{"formula": "orthorhombic LiSrAs(010) surface", "sg": "Pnma", "case": "thickness t = 4.5 Å", "xc": "r2SCAN+rVV10", "EA [eV]": 2.32}
{"formula": "triclinic AgBSe2", "sg": "P-1", "case": "sheet, 1L", "xc": "N12-SX", "EA [eV]": 3.54}
{"formula": "cubic Mg2RuH6(111) surface", "sg": "Fm-3m", "case": "thickness t = 11.4 Å", "xc": "r2SCAN", "EA [eV]": 1.99}
{"formula": "ordered In0.5Ga0.5N", "case": "(100) film, thickness ≈ 8 Å, indexed as {11-20} in the underlying hexagonal cell, Sc substituted for the outermost In", "xc": "HISS", "EA [eV]": 2.51}
{"formula": "tetragonal ordered Cd0.5Hg0.5Te(110) surface", "sg": "I-42d", "case": "thickness t = 9.2 Å", "xc": "r2SCAN+D3(BJ)-ATM", "EA [eV]": 3.98}
{"formula": "KInGe2O6", "sg": "C2/c", "case": "(001) surface, 8.2 Å film", "xc": "r2SCAN+D3(BJ)-ATM", "EA [eV]": 4.80}
{"formula": "monoclinic NaAsS2(001) surface", "sg": "C2/c", "case": "thickness t = 5.5 Å", "xc": "vdW-DF2", "EA [eV]": 4.22}
{"formula": "triclinic PtTeCl2", "sg": "P-1", "case": "sheet, 2L", "xc": "vdW-DF-cx", "EA [eV]": 5.56}